MACE-MPA-0 (machine-learned potential) gives Ta4VFe5 intermetallic (No. 123) a ΔEf of -0.1 eV/atom. TPSS gives hafnium tantalum molybdenum silicide (HfTa4MoSi4) (No. 83) (remark: doubtful: it includes the strain energy of another functional's geometry) a ΔEf of -0.6 eV/atom. RPA@r2SCAN predicts that NbRhAuZn intermetallic (No. 119) (remark: doubtful: it includes the strain energy of another functional's geometry) has a ΔEf of -0.3 eV/atom. mBEEF predicts that In5N2P2Sb (No. 160) (remark: doubtful: it includes the strain energy of another functional's geometry) has a ΔEf of 0.1 eV/atom. DFT (PBEsol) gives MgGeTeO6 (No. 149) a ΔEf of -1.8 eV/atom. r2SCAN meta-GGA gives Zn2Cd2S3Se (Pmm2) a ΔEf of -0.8 eV/atom. DFT-LDA predicts that lead magnesium zinc selenide (PbMgZnSe3) (No. 156) (remark: doubtful: it includes the strain energy of another functional's geometry) has a ΔEf of -0.6 eV/atom. SevenNet-0 (machine-learned potential) predicts that TlMgO6Br (No. 149) has a ΔEf of -0.5 eV/atom.